Compound; Symmetry; Case; Functional; Remark; Result
amorphous Ga-Zn-O with Ga:Zn = 1:2; -; "Zn atom (bonded to 4 O; 3.86 Å from the defect) at an O vacancy (charge +2; the missing O was bonded to 1 Ga and 2 Zn; nearest metals Zn at 2.5 Å, Zn at 2.5 Å, Ga at 2.9 Å, Ga at 3.1 Å and Ga at 3.4 Å)"; r²SCAN; "not checked against measurements; a learned potential made the glass; includes a lasting rearrangement of the glass; without the cell's charged background, about 0.2 eV higher per unit of positive charge; with the core hole its sign may differ"; "initial-state Zn 1s binding-energy shift (relative to its element's mean in the defect-free film) -0.15 eV; initial-state Zn 1s binding-energy shift (relative to the same atom without the defect) -0.20 eV"
Si–Si bond cleavage in the SiGe cluster model Si(GeH₃)₂(OH)-SiH₃ by HF₂⁻ in aqueous solution; -; 3 added explicit waters, c(etchant) = 1 mol/L, associative path instead of the lowest path located; ωB97M-V/C-PCM//B3LYP-D4; this method missed its lab check; Gibbs energy barrier at 25 °C (largest rise from the reactants or any minimum reached first) 77.8 kJ/mol
NH₂/NH-terminated β-Si₃N₄(0001) (6.0 NH₂ nm⁻², 6.0 NH nm⁻²); -; band of the wag of SiH2 bonded to I and N (one mode per cell) at the reacting site after the step N-H* + SiH2I2 → N-SiH2I* + HI, cell area 1.5 nm²; r2SCAN+rVV10; "not checked against measurements; the product may have lower forms"; infrared intensity (per cell, field normal to the surface) 36 km/mol
gas-phase reaction HfCp2Cl2 + B(OH)(OSiH3)2 → Hf(OB(OSiH3)2)CpCl2 + CpH; -; "second reactant: a molecular model of boron's hydroxyl; surface modeled: silica"; PBE0-D3(BJ)//ωB97X-D3(BJ); "not checked against measurements; part of the path wasn't followed, so the barrier may be higher"; activation enthalpy at 298 K (from separated reactants, singlet path) 64.5 kJ/mol
polar orthorhombic (Pca21) Hf0.5Zr0.5O2 with Mg on 3.12% of the cation sites and compensating vacancies on 1.56% of the O sites; -; (111) film at -3% biaxial strain, one quasi-random Zr16Hf15MgO63 cell; r2SCAN+rVV10; -; "mean Bader charge of Mg 1.77 e; mean Bader charge of Hf 2.72 e; mean Bader charge of Zr 2.68 e; mean Bader charge of O -1.36 e"
C diffusion along the coincidence interface of Rh(111) with Si-terminated 3C-SiC(111); -; surface cell ratio 4:3, misorientation 30°, ε1 = 0.7% and ε2 = 0.7% in SiC; r²SCAN; "this method missed its lab check; an idealized interface"; "energy of the substitutional C above the most stable state of C there 1.19 eV; energy of the interstitial C above the most stable state of C there 0.00 eV"
tin atom replacing sulfur in a free-standing 2H-MoS₂ monolayer; -; -; rev-vdW-DF2; not checked against measurements; formation energy when neutral (from α-Sn and α-S) 2.80 eV
the aqueous cleavage of the Si-O bond of Si(OSiH3)(OH)2-OSiH3 (a cluster model of SiO2) by water (helped by H2SO4); -; 3 further explicit waters, etchant at 1 mol/L, its parts already together, associative path; ωB97M-V/SMD//B3LYP-D4; this method missed its lab check; Gibbs energy of the product complex relative to the separated reactants (25 °C) 41.3 kJ/mol
Ruddlesden-Popper Ba3Sn2O7; -; stress-free, space group I4/mmm, the ideal Ruddlesden-Popper cell's axes a ≤ b, single domain at 0 K and fixed strain; LDA; -; "static permittivity along a 20.4; static permittivity along b 20.4; static permittivity along c 14.9"
first transition state in the aqueous cleavage of the Si-Si bond of SiH2(OH)-SiH3 (a cluster model of silicon) by F⁻; -; "3 further explicit waters, etchant at 1 mol/L, associative path; at this point: Si-F forms"; B3LYP-D4/C-PCM; -; "Si-Si distance (bond to the leaving group) 2.343 Å; magnitude of the imaginary frequency 119 cm-1; Si-F distance (forming bond) 2.256 Å; angle between the forming bond and the bond to the leaving group 77 degrees"
bare W(110); -; "HfCl4 adsorbed on a full inhibitor layer of hexanethiol (bound by HexSH → C6H13S* + ½ H2; 6.1 per nm²), 1.48 nm² cell"; optB88-vdW//r2SCAN+rVV10; not checked against measurements; molecular adsorption energy (negative if bound) -0.33 eV
Si(111) bearing one Cl per top Si atom, following adsorption of 1.7 Cl per nm²; -; reaction 1/2 Cl2(g) → Cl(surface), 1.15 nm² surface cell; rev-vdW-DF2//r2SCAN+rVV10; "r2SCAN+rVV10 missed its lab check on metals; a rebuilt layer, which a real surface needn't reach"; mean reaction energy (from zero up to this coverage) -0.41 eV
quartz (silica); P3₂21; Al_Si–As_Si complex, defect charge 0, C1 point symmetry; r²SCAN; -; "mean distance from Al to 3 O neighbours (for the defect's Al) 1.717 Å; net spin moment 0 μB"
the gas-phase dissociative electron attachment e⁻ + GaH3(OH2) → GaH2(OH2)⁻ (as loosely held pieces) + H; -; -; PBE0-D3(BJ)//ωB97X-D3(BJ); not checked against measurements; thermochemical threshold energy at 0 K 2.06 eV
the reaction Zn(hfac)* → Zn* + hfac* on Rh(111); -; hfac: hexafluoroacetylacetonate; r2SCAN+rVV10//rev-vdW-DF2; "this method puts whole depositions too far uphill; the slab's lower magnetic state isn't used"; reaction energy (each species adsorbed separately) 0.22 eV
alpha-aluminum fluoride; R3̄c; Mg_Al defect; DD-RSH-CAM; "a lower state may be missing; a further charge may be stable; this method missed its lab check"; lowest stable charge -1 e
reaction CH3* → CH2* + H* on Si-terminated ZrSi2(021) (axes c < a < b); -; -; r2SCAN+rVV10//rev-vdW-DF2; not checked against measurements; reaction energy (each species adsorbed separately) 0.30 eV
the gas-phase reaction RhHI2 → RhI + HI; -; -; PBE0-D3(BJ); "not checked against measurements; the saddle lies below the separated products; a ground state's spin is unsure; the products need a change of spin"; "activation enthalpy at 298 K (one step) 114.8 kJ/mol; activation entropy at 298 K and 1 bar (one step) 17 J/(mol K)"
NiSi; Pnma; B migration by the interstitial mechanism; r2SCAN+rVV10 on rescaled r2SCAN geometries; "not checked against measurements; a lower path may have been missed"; "migration barrier for diffusion in three dimensions (without zero-point energy) 1.54 eV; migration barrier for diffusion in three dimensions (with zero-point energy from r2SCAN) 1.55 eV"
rhodium adatom on freestanding polycrystalline-type graphene with a 21.8° tilt grain boundary of pentagon-heptagon (5-7) dislocations; -; -; RPBE on r2SCAN+rVV10 geometries; the same calculation in r2SCAN+rVV10 missed its lab check; "binding energy (at its deepest site, against the free atom, positive if bound) 1.54 eV; energy relative to the free atom (at the transition state for passing through) 3.35 eV; energy relative to an adatom on the pristine sheet (at its deepest site) -0.64 eV; energy relative to an adatom on the pristine sheet (at the transition state for passing through) 4.25 eV"
a rearranged form of bare β-Ga2O3(010); -; 1.37 nm² cell; HSE06//r2SCAN+rVV10; -; "highest occupied level of the slab's upper half (relative to vacuum) -8.12 eV; lowest unoccupied level of the slab's upper half (relative to vacuum) -4.31 eV"
a-Al₂O₃ with a surface OH coverage of 7.2 per nm²; -; reaction WF6 → WF5* + F*, 1.11 nm² supercell; rev-vdW-DF2//r2SCAN+rVV10; "r2SCAN+rVV10 missed its lab check on barriers; a higher saddle may lie on the way; one patch of a glass that a learned potential made; other bonds change too; the saddle may be that of another motion; the slab has a lower form"; transition-state energy (relative to the separated reactants) -1.10 eV
interstitial O near the interface of amorphous Al2O3 on amorphous InGaZnO4; -; 0.5 Å into the amorphous InGaZnO4 from interface 1, bonded to 1 O at charge +2, bonded to 2 Ga + 1 Zn at charge -2; r²SCAN; "one site in one model; includes a wider rearrangement of the stack; the defect moves or rebonds away from this site; the same calculation in HSE06 missed its lab check"; effective correlation energy U (charge 0) 0.16 eV
LiF(100) slab; -; reaction Li* + F* + pyridine(g) → Li vacancy + LiF(py)(g) (py = pyridine) at a top Li atom (originally bonded to 5 F), 1.18 nm² surface cell; rev-vdW-DF2//r2SCAN+rVV10; not checked against measurements; overall reaction energy per atom removed 2.86 eV
Si0.5Ge0.5(100), with OH on each dimer's Si and H on its Ge, on alternate sides of the row; -; reaction OH* + aniline → NHPh* + H2O, A = 1.22 nm², P = 10 Pa; transition-state theory on rev-vdW-DF2//r2SCAN+rVV10; "not checked against measurements; one random arrangement of the alloy; with estimated vibrations"; "Arrhenius activation energy of desorption of the gaseous product (250 °C) 0.54 eV; log10 of the rate constant of desorption of the gaseous product in s⁻¹ (250 °C) 11.2"
layered hexagonal (held flat) GaN with Sr on 12.5% of the cation sites and Ti on 12.5% of the cation sites; -; stress-free, one quasi-random Ga36Sr6Ti6N48 cell; r2SCAN+rVV10; -; "volume per cation site 24.21 Å³; c/a ratio 1.371"
amorphous In-Zn oxide (In:Zn = 1:3); -; "Zn atom (bonded to 4 O; 3.57 Å from the defect) at an O vacancy holding one H (charge -1; as H on metal; the missing O was bonded to 1 In and 3 Zn; nearest metals Zn at 2.0 Å, Zn at 2.1 Å, Zn at 2.4 Å, In at 2.5 Å and Zn at 3.1 Å)"; HSE06 on r2SCAN geometries; "such values missed their lab check; a learned potential made the glass; it may ionize in a larger cell; metals trap two of the electrons, and in HSE06 such forms are almost never as stable as charge +1; includes a lasting rearrangement of the glass"; quadrupole coupling C_Q of ⁶⁷Zn 42.6 MHz
aminated monoclinic HfO2(001), with 3.8 bridging NH2 and 3.8 bridging OH per nm²; -; band of the antisymmetric N-H stretch of NH2 bonded to two Hf (4 modes per cell), cell area 1.1 nm²; r2SCAN+rVV10; -; "mean length of the stretching bonds 1.014 Å; Cartesian force constant between the bond's two atoms (along the bond) 40.9 eV/Å²"
gas-phase oxidative addition Rh(acac) + N2H4 → Rh(acac)(NH2)2; -; acac: acetylacetonate; ωB97X-D3(BJ); a ground state's spin is unsure; "reaction entropy at 298 K and 1 bar -175.7 J/(mol K); zero-point contribution to the reaction enthalpy -2.4 kJ/mol"
rutile TiO2 with 1 La for Ti and 1 interstitial Li in 8 formula units; -; lowest arrangement found, stress-free, space group P1; HSE06 on r2SCAN+rVV10 geometries; "not checked against measurements; the rutile cell is partly reconstructed"; theoretical band gap 4.4 eV
B-niobium pentoxide; -; Y_Nb defect; r²SCAN; this charge state isn't settled; "Bader charge of the Y atom (defect charge 0) 2.30 e; Bader charge of the Y atom (defect charge -2) 2.27 e"
Ge vacancy near the interface of SiO2 on relaxed Si0.75Ge0.25(001); -; 7.9 Å from interface 1 on the Si₀.₇₅Ge₀.₂₅ side, at a site with 1 Ge and 3 Si nearest neighbours; TASK; "one site in one model; shallow levels aren't counted"; "stable charge with the Fermi level at the VBM of Si0.75Ge0.25 0.00 e; stable charge with the Fermi level at the CBM of Si0.75Ge0.25 -2 e"